Computed values

## Lu + Ta system (two neutral atoms in free space), lowest of the calculated electronic states
scalar-relativistic r²SCAN results
energy gap between the two lowest electronic configurations found at 1.2 Å: 0.81 eV
energy gap between the two lowest electronic configurations found at 1.3 Å: 0.06 eV
energy gap between the two lowest electronic configurations found at 1.4 Å: 0.04 eV
energy gap between the two lowest electronic configurations found at 1.5 Å: 0.47 eV
energy gap between the two lowest electronic configurations found at 1.6 Å: 0.47 eV
energy gap between the two lowest electronic configurations found at 1.8 Å: 0.08 eV